Simulation summary

| formula | case | method | remark | result |
|---|---|---|---|---|
| oxygen interstitial (O_i) in amorphous In-Zn oxide with In:Zn = 1:1 | site of a peroxide dumbbell at defect charge 0, one O lying 2.02 Å from Zn and 2.24 Å from In, its partner 2.19 and 2.32 Å from two In atoms, Fermi level at E_C, half of one O2 molecule as reference | HSE06 | a learned potential made the glass; not checked against measurements, and a related check on crystals missed; one site in one model; includes a lasting rearrangement of the glass | formation energy in charge state 0 0.35 eV; formation energy in charge state -2 -0.40 eV |
| amorphous-phase InGaZnO4 | O atom (neighbours Ga at 1.95 Å (which has 5 O), Zn at 2.01 Å (5 O), Zn at 2.06 Å (3 O), Zn at 2.07 Å (4 O), In at 2.42 Å (6 O); 2.46 Å from the defect) at an O vacancy holding two H (charge +1; as two H on metals; the missing O was bonded to 1 Ga and 3 Zn; nearest metals Zn at 1.8 Å, Zn at 1.9 Å, Zn at 2.6 Å, Ga at 3.1 Å and In at 3.4 Å) | LAK on r²SCAN geometries | a learned potential made the glass; the structure isn't a minimum in HSE06; this form is never the stable one in HSE06 | s contribution to the local spin moment in the PAW sphere 0.004 electrons; p spin population ρ_p inside the atom's PAW sphere 0.110 electrons |
| clean (001) face of TiSi2 in the C54 structure | surface Ti atom (bonded to 8 Si, and to F of the adsorbate; level with the adsorbate-free surface's top heavy atom) beside intact adsorbed CHF3, adsorption density 0.64 nm⁻² | PBEsol ΔSCF on r²SCAN+rVV10 geometries | its lab check passed, but had no case like this; the thin slab distorts; the surface is metastable, as it has a lower form; its calibration, in a metal, may not carry over | Fermi-referenced Ti 2p3/2 XPS binding energy calibrated to a single measured peak 453.88 eV |
| amorphous In-Ga-Zn oxide (In:Ga:Zn = 1:3:6) | Zn atom (bonded to 4 O; 3.70 Å from the defect) at an O vacancy holding two H (charge +2; as one H on metal and a hydroxyl; the missing O was bonded to 1 Ga and 3 Zn; nearest metals Ga at 1.7 Å, Zn at 2.0 Å, Zn at 2.1 Å, Zn at 2.4 Å and Ga at 3.3 Å) | LAK on r²SCAN geometries | such values missed their lab check; a learned potential made the glass; includes a lasting rearrangement of the glass | electric quadrupole interaction constant C_Q(⁶⁷Zn) -18.6 MHz |